Calculated properties

compound & system & functional & remark & result \\
\hline
gas-phase conversion of SiCl$_{4}$ to SiBrCl$_{3}$ via protonolysis by HBr with release of HCl & - & transition-state theory with Eckart tunneling on CCSD(T)//ωB97X-D3(BJ) & the same calculation in ωB97M-V missed its lab check on rates; its basis overbinds saddles with such heavy atoms, so the barrier is probably too low & log₁₀ of the rate coefficient in cm³ molecule⁻¹ s⁻¹ at 100 °C in the high-pressure limit -38.2; log₁₀ of the rate coefficient in cm³ molecule⁻¹ s⁻¹ at 200 °C in the high-pressure limit -32.8; log₁₀ of the rate coefficient in cm³ molecule⁻¹ s⁻¹ at 300 °C in the high-pressure limit -29.3; log₁₀ of the rate coefficient in cm³ molecule⁻¹ s⁻¹ at 400 °C in the high-pressure limit -26.7 \\
a-GaZnO (Ga:Zn = 1:5) & O atom (bonded to 4 Zn; 3.57 Å from the defect) at interstitial H (charge +1; as a hydroxyl; nearest metals Zn at 2.4 Å, Zn at 2.5 Å, Zn at 2.6 Å, Zn at 2.6 Å and Ga at 2.8 Å) & LAK on r2SCAN geometries & such values missed their lab check; a learned potential made the glass & NQCC C_Q for ¹⁷O -2.23 MHz \\